Computed values

| crystal | space group | system | functional | remark | result |
|---|---|---|---|---|---|
| Sr2Ni3(10-10) surface | P-3m1 | film thickness 10.5 Å | r2SCAN meta-GGA | doubtful: the cells may be in different spin or electronic states, so their differences needn't come from the stated change | work function Φ 2.88 eV |
| RhCu4 | I4/m | - | HSE06 hybrid DFT | - | DOS within ~0.4 eV of E_F 0.287 states/eV per atom |
| MnCo(10-10) surface | P-3m1 | film thickness 4.2 Å | r2SCAN meta-GGA | doubtful | work function Φ 4.40 eV |
| Ca2Ag5Zn5 | Pmmm | - | r2SCAN+rVV10 | - | DOS within ~0.4 eV of E_F 0.409 states/eV per atom |
| In2MnZr2S6(010) surface | C2/m | film thickness 16.3 Å | AM05 | not the ground state | net spin moment 0.45 μB per atom |
| V6WSi | Pm-3 | Va(Si)^{0}, 32-atom simulation cell | r2SCAN+SOC | - | DOS within ~0.4 eV of E_F 1.021 states/eV per atom |
| CdHgSSe | P3m1 | (11-20) surface, 6.4 Å film | r2SCAN meta-GGA | - | E_vac − E_CBM 4.17 eV |
| Zr5S8 | C2/m | - | r2SCAN meta-GGA | - | a-axis lattice constant 12.27 Å; lattice parameter b 7.294 Å; c-axis lattice parameter 8.732 Å |
| Sc3Zn4Si2(10-10) surface | P-62m | film thickness 22.2 Å | HSE06 hybrid DFT | doubtful: it includes the strain energy of another functional's geometry | specific surface energy 1.57 J/m^2 |
| Cd4Zn2Se5Te | P3m1 | Zn(Cd)^{0} (site 3 of 4), 36 atoms per supercell, pure elements as reference | optB86b-vdW | doubtful: it includes the strain energy of another functional's geometry | formation energy E_f -0.32 eV |
| rhombohedral arsenic | - | 2D form, layer number N = 1 | G0W0+BSE | - | lowest direct exciton binding energy 0.569 eV; E_X (lowest bright state) 3.004 eV |
| SnGe3Si2N8 | R-3m | neutral Sn vacancy, 56-atom cell | mBJ | - | net spin magnetisation per cell 4 μB; maximum local spin moment 0.465 μB |
| PtAg5 | P4/mmm | neutral Ag vacancy (site 3 of 3), 24-atom cell, Pt-rich | r2SCAN meta-GGA | - | formation energy E_f 1.07 eV |
| Ta8V(110) surface | I4/mmm | film thickness 13.8 Å | HISS | - | work function Φ 5.05 eV |
| NbW(001) surface | P4/nmm | film thickness 19.4 Å | r2SCAN meta-GGA | - | nearest-neighbor distance averaged over all atoms 2.764 Å; slab thickness between the outermost nuclei 17.64 Å; shortest interatomic distance 2.731 Å |
| Y4Ge7 | P21 | Va(Ge)^{0} (site 4 of 4), 44-atom simulation cell | r2SCAN meta-GGA | - | mean radial displacement of the defect's first coordination shell (positive outward) -0.882 Å; maximum host-atom displacement 1.949 Å |
| ZrNbSn | I4/mmm | Sb(Sn), 1-in-10 replacement | OFR2 | - | DOS within ~0.4 eV of E_F 0.561 states/eV per atom |
| Ca2PF(010) surface | Pmmn | film thickness 10.6 Å | r2SCAN meta-GGA | - | specific surface energy 0.89 J/m^2 |
| Ca2Rh2Sb | C2/c | - | optPBE-vdW | - | DOS within ~0.2 eV of E_F 0.316 states/eV per atom |
| Sr2Y2Au2SeS5 | Pm | - | SOGGA11 | - | atomic volume 24.8 Å³ per atom |
| Fe6Co3PtNi2 | P4/mmm | - | r2SCAN meta-GGA | doubtful: it includes the strain energy of another functional's geometry | formation enthalpy -0.11 eV atom⁻¹ |
| Cs2HgF6 | Fm-3m | - | DFT-LDA | - | DOS within ~0.4 eV of E_F 0.610 states/eV per atom |
| ScPt2Zn(110) surface | P4/mmm | film thickness 7.0 Å | DFT (PBEsol) | - | specific surface energy 1.30 J/m^2 |
| Ga4Al2AsSb5 | P1 | Va(Sb)^{0} (site 5 of 5), 36 atoms per supercell, pure elements as reference | PET-MAD-S 1.6 (machine-learned potential) | - | formation energy E_f 3.28 eV |
| GeGa2O4 | Ama2 | Al(Ga), 1-in-12 replacement | HSE06 hybrid DFT | - | computed largest E_g near the Fermi energy 4.692 eV; computed E_gap (HOMO-LUMO) 4.692 eV |
| Zr3IrGa5(10-10) surface | P-62m | film thickness 23.0 Å | DFT (PBEsol) | - | DOS within ~0.2 eV of E_F 0.377 states/eV per atom |
| TaSn3S6Se2 | Pm | sheet, 1 layer | r2SCAN-L | doubtful | work function Φ 5.31 eV |
| wolframite-type InVO4 | P2/c | Zr substituting for In, 1 in 4 | r2SCAN meta-GGA | - | net spin magnetisation per cell 1 μB; maximum local spin moment 0.711 μB |
| InAl4P2As3(010) surface | Cm | film thickness 8.0 Å | DFT-LDA | doubtful: it includes the strain energy of another functional's geometry | specific surface energy 0.90 J/m^2 |
| Zr2Sn(100) surface | P4/nmm | film thickness 6.1 Å | r2SCAN meta-GGA | - | computed electronic band gap 0.00 eV |
| TaMoS3Se | R3m | As(Se), 1-in-4 replacement | r2SCAN+SOC | doubtful: it includes the strain energy of another functional's geometry | energy of substitution 1.53 eV |
| Sr2AgBi | Fm-3m | - | HSE06 hybrid DFT | doubtful: the gap is so narrow that the bands may be crossed or inverted | computed minimum vertical band gap 0.035 eV |